Pd₆BBi₂(111) slab (Fm3̄m, No. 225), 14.5 Å thick film | PET-OMAD-S (machine-learned potential) | surface energy σ 0.77 J m-2
chalcopyrite copper aluminum disulfide, bismuth-on-copper substitution (Bi_Cu), sublattice concentration 1/8 | r²SCAN | a-axis length 5.370 Å | c 10.61 Å | doped-site bond distance d_avg, averaged over the 4 nearest neighbours 2.748 Å | ΔV_atom/V_atom 4.111 %